Within r2SCAN, cubic RbSbO₃ (#227) is found to have a density of 5.64 g/cm³, an energy above competing phases of 48 meV/atom and a cohesive energy of 4.06 eV/atom.
tetragonal beryllium aluminum silicide (BeAl₂Si₂) (#122) was studied in PBE, where its density equals 2.12 g/cm³, its energy above competing phases equals 215 meV/atom, its cohesive energy equals 3.73 eV/atom and its states at Fermi level equals 0.14 per eV per atom.